According to HSE, the lanthanum–sulfur complex (La_Hf–S_O) in baddeleyite-type HfO₂ (charge 0, spin 1/2, on the O site with 3 Hf at a mean 2.08 Å, about C1 symmetry, nucleus: S with 2 O at 2.32 to 2.55 Å, 3 Hf at 2.45 to 2.74 Å and 1 La at 2.94 Å, part of the defect and with the most spin) (remark: this charge is never the stable one) has a quadrupole coupling eQVzz/h of ³³S of -30.5 MHz, a field-gradient asymmetry η of 0.11, a net spin on the atom (in its Voronoi cell) of 0.549 electrons, a net s spin on the atom (in its PAW sphere) of 0.015 electrons, a net p spin on the atom (in its PAW sphere) of 0.358 electrons and a net d spin on the atom (in its PAW sphere) of 0.005 electrons. At the HSE06-D3(BJ)//r2SCAN+rVV10 level, the etch step (*O)SiF3 + HCl(g) + H2O(g) → *OH + H2O(g) + SiClF3(g) (HCl breaking the last Si-O back bond, with H2O as the proton's relay; once the site has reacted with 2 HF) on amorphous SiO₂ surface with 4.1 OH nm⁻² (Si site with initial d(Si–F) = 1.56, 1.57, 1.57 Å and d(Si–O) = 1.60 Å, 1.45 nm² supercell) (remark: not checked against measurements; a proton is already shared or passed in the adsorbed state; one patch of a glass that a learned potential made; one site of one small amorphous model; the surface is metastable, as it has a lower form) shows a co-adsorption energy of both molecules before reaction (negative if bound) of -0.95 eV.